harmonic transition-state theory on rev-vdW-DF2 predicts that the elementary step RhCl$_2$* + * → RhCl* + Cl* on Rh(100) (remark: this method missed its lab check on barriers) has a 200 °C forward rate constant, log10(k/s⁻¹) of 11.0, a 300 °C forward rate constant, log10(k/s⁻¹) of 11.3, a 400 °C forward rate constant, log10(k/s⁻¹) of 11.6 and a log10 of the site-normalized backward rate constant in s⁻¹ at unit coverages, 300 °C of 8.8. harmonic transition-state theory on optB88-vdW//rev-vdW-DF2 gives the reaction MoO(OH)I2* → MoOI2* + OH* on Mo(111) (remark: the same calculation in rev-vdW-DF2 missed its lab check on barriers) a 200 °C forward rate constant, log10(k/s⁻¹) of 10.5, a 300 °C forward rate constant, log10(k/s⁻¹) of 11.1 and a 400 °C forward rate constant, log10(k/s⁻¹) of 11.5. harmonic transition-state theory on RPBE//rev-vdW-DF2 predicts that the reaction IrO(Cp)* → Ir(Cp)* + O* on Ir(100) (remark: an adsorbate's ring lies on the surface, and has nearly left its metal) has a 200 °C forward rate constant, log10(k/s⁻¹) of 3.9, a 300 °C forward rate constant, log10(k/s⁻¹) of 5.4 and a 400 °C forward rate constant, log10(k/s⁻¹) of 6.5. harmonic transition-state theory on rev-vdW-DF2 gives the surface step AlH$_3$(N(CH$_3$)$_3$)* → N(CH$_3$)$_3$* + AlH$_3$* on F-precovered Ru(0001) (11.8 F per nm²) (in-plane cell area 1.02 nm²) (remark: this method missed its lab check on clean surfaces' barriers; an adsorbed state may be short-lived; it may split as it lands; only an estimate, as no saddle converged; may be too fast, as any rise to the separated fragments isn't counted) a 200 °C forward rate constant, log10(k/s⁻¹) of -13.1, a 300 °C forward rate constant, log10(k/s⁻¹) of -8.3 and a 400 °C forward rate constant, log10(k/s⁻¹) of -5.0.